Q: What does B3LYP give for a V_{Ti}^{×} center in tetragonal HfTiO4 in I-4m2, no. 119 (30-site supercell)?
A: The calculated energy gap between occupied and unoccupied states is 2.795 eV.

Task: estimate the PBE result for orthorhombic InGa2AlP4 in Amm2, no. 38.
Answer: directionally averaged hole effective mass (harmonic mean) 0.243 m_e

Task: estimate the SCAN result for the (11-20) surface of GaAlP2 in P3m1 (9.6 Å film).
Answer: E_vac − E_CBM 3.91 eV

Task: estimate the PBE result for a Sb_{Ge} center in orthorhombic Si4GeC3 in Cmm2, no. 35 (-3% biaxial strain in the (110) plane (indexed on the ordered cell), 1 in 4).
Answer: length of lattice vector a 6.442 Å, cell length b 6.809 Å, lattice constant c 4.555 Å, average distance from the dopant site to its 4 nearest neighbors 2.345 Å and lattice volume change on a per-atom basis 0.839 %